First-principles data

| formula | space group | case | method | result |
|---|---|---|---|---|
| Ba2Ca2InGa3Al4 | I4mm | - | DFT-r2SCAN | bulk modulus B 34 GPa |
| MoPd3 | I4/mmm | - | DFT-PBEsol | Debye temperature (elastic) 405.2 K |
| ZrAuIn | F-43m | -2.25% biaxial strain in the (111) plane | DFT-PBEsol | strain energy per atom 16.61 meV atom⁻¹; mean in-plane stress (negative in compression) -5.441 GPa |
| LaLiSTe | R-3m | - | DFT-r2SCAN | static dielectric constant 13 |